{"formula": "Na3Mg2In3", "sg": "P-62m", "xc": "r2SCAN+rVV10", "G-modulus [GPa]": 17, "modulus of elasticity [GPa]": 42}